DFT results

| crystal | case | theory | remark | C 1s XPS peak position on a binding-energy scale zeroed at the adsorbate-free surface's vacuum level and calibrated with one measured line [eV] |
|---|---|---|---|---|
| (101) face of alpha-cristobalite SiO₂ carrying 4.9 hydroxyls per square nanometre as single silanols | C atom (in C9H17HfN2O3; bonded to 3 H and N; one of 3 alike) of the adsorbed product of the step O-Hf(C5H5)(NMe2)2* + O3 → O-Hf(C5H5)(NMe2)(NMeCH2-OOOH)* (earlier: HfCp(NMe2)3 binds at O-H and loses NMe2 as HNMe2), surface coverage 0.61 nm⁻² | HSE06 ΔSCF on r²SCAN+rVV10 geometries | its lab check passed, but had no case like this; the product may have lower forms | 291.30 |